First-principles data

We ran r²SCAN on an In atom (bonded to 5 O; to 6 O without the defect; 2.32 Å from the defect) at an O vacancy holding one H (charge +1; as H on metal; the missing O was bonded to 2 In and 1 Ga; nearest metals Ga at 1.8 Å, In at 2.3 Å, In at 2.4 Å, Ga at 3.3 Å and In at 3.4 Å) in amorphous InGaZnO4 of low density (5.24 g/cm³) (remark: not checked against measurements; a learned potential made the glass; without the cell's charged background, about 0.2 eV higher per unit of positive charge; with the core hole its sign may differ) and found that its initial-state In 1s binding-energy shift (relative to its element's mean in the defect-free film) is 0.15 eV and its initial-state In 1s binding-energy shift (relative to the same atom without the defect) is 0.38 eV.